Simulation summary

Crystal  Symmetry  Case  Theory  Remark  Result
nitrided SiO2 on (001) silicon  -  Si atom (bonded to 4 O at 1.60 to 1.63 Å; bonded to the added O; 2.2 Å into the amorphous SiO2 from the interface) at an N dangling bond (backed by two Si) with O in place of the N (charge 0; 1.9 Å into the amorphous SiO2 from the interface) in a stack  PBEsol ΔSCF on HSE06 geometries  atoms' shifts narrowly missed their lab check; one small model of the interface; the frozen core made Si's shifts 12% too large in test molecules; includes this model's interface dipole  ΔBE(Si 2p) vs. the interior mean of defect-free Si 3.58 eV; Si 2p core-level shift in the initial-state approximation, relative to the average for atoms inside the silicon in the absence of the defect 1.55 eV; ΔBE(Si 2p), final-state term, w.r.t. mean line inside defect-free Si 2.03 eV
a-SiO2 (4.1 OH/nm²)  -  full inhibitor layer of pyrrole (bound by pyrrole + OH* → C4H4N* + H2O), 1.45 nm² cell, 2.8 molecules per nm²  r2SCAN+rVV10  this method missed its lab check on layers' densities and losses; one patch of a glass that a learned potential made; the full layer is unfavourable at 200 °C and 100 Pa; the slab has a lower form; this layer may not form  reaction energy per molecule, averaged over the layer 0.54 eV; reaction energy for re-adsorption of the most weakly bound molecule 0.78 eV
fluorite-type PtGa2  Fm-3m  (001) top surface, current in that plane and perpendicular to [110], single crystal with fully diffuse surfaces  r2SCAN + a Boltzmann size-effect model  not checked against measurements; its bulk resistivity comes from a calculation that missed its lab check  ρ_film (5 nm, 295 K) 20.3 μΩ·cm; ρ_film (10 nm, 295 K) 15.6 μΩ·cm; ρ_film (20 nm, 295 K) 13.0 μΩ·cm
diamond cubic silicon  -  substitutional S impurity (SSi)  HSE  a further charge may be stable  maximum stable charge state 2 e; q_min (lowest stable charge state) 0.00 e
Ga(C2H4NO2)(H2O)4²⁺ (aq)  -  octahedral, singlet, ligand bound by 1 O on N and 1 carbonyl O, protonated at amide N; ligand, in any protonation state: acetohydroxamate  B3LYP-D4/C-PCM with no outer waters  -  bond length from Ga to the ligand's O on N 1.932 Å; bond length from Ga to the ligand's carbonyl O 1.969 Å; length of the shortest Ga–OH₂ bond 2.006 Å; length of the longest gallium–water bond 2.043 Å
surface reaction HI_ads + Cl_ads → HCl_ads + I_ads on Ru(0001)  -  -  rev-vdW-DF2  not checked against measurements  reaction energy E_rxn, non-interacting separate adsorbates -0.41 eV
CF2 on hydroxylated m-HfO2(-111) (2.3 terminal OH, 2.3 bridging OH, 2.3 H2O per nm²)  -  coverage 0.76 per nm², intact  ωB97M-V//r2SCAN+rVV10  not checked against measurements; at best metastable, as a reacted form is lower in r2SCAN+rVV10; a bond of the surface opens  adsorption energy (negative if bound) -1.46 eV
adsorbed cyclo-CH2CH2CH2CH2CH2CH on the (321) surface of molybdenum  -  -  RPBE//rev-vdW-DF2  the same calculation in rev-vdW-DF2 missed its lab check  formation energy relative to CH4(g) and H2(g) 4.94 eV
a-InGaZnO4 (cooling rate 3 K/ps)  -  O atom (bonded to 2 In and 2 Zn; 3.62 Å from the defect) at an O vacancy holding one H (charge +1; as H on metal; the missing O was bonded to 2 Ga and 1 Zn; nearest metals Ga at 1.8 Å, Ga at 2.0 Å, Zn at 2.7 Å, Zn at 2.9 Å and Zn at 3.2 Å)  LAK on r2SCAN geometries  such values missed their lab check; a learned potential made the glass  C_Q(¹⁷O) -1.35 MHz
substrate-free Hf0.5Zr0.5O2 film with a thickness of 8 cation layers, cut parallel to the (100) plane of the polar Pca21 crystal  -  polar axis c, Hf and Zr in alternate planes, with 2 H2O taken up on each face per 26 Å² cell  HSE06 on r2SCAN+rVV10 geometries  the same calculation in r2SCAN+rVV10 missed its lab check  surface energy per unit area (mean of both faces, relative to the crystal and free H2O at 0 K) 0.0 J/m^2; energy of adsorption on the initially bare film, per H2O (negative when energetically favoured) -1.156 eV
an N vacancy in a stack of amorphous HfO2 between TiN(001) electrodes with 5.2 more O per nm²  -  4.3 Å inside the electrode from interface 1, at a site bonded to 6 Ti, 8.6×10¹³ per cm²  LAK  one site in one model; includes another atom's leaving its site; includes a wider rearrangement of the stack; not checked against measurements  defect formation energy at the electrode Fermi level, referenced to N2 molecules 2.38 eV
gaseous SbH2(vinyl)  -  name: dihydrido(vinyl)antimony  B2GP-PLYP-D3(BJ)//ωB97X-D3(BJ)  not checked against measurements  ionization energy without geometry relaxation 9.26 eV; adiabatic IP (cation undergoes rearrangement) 7.44 eV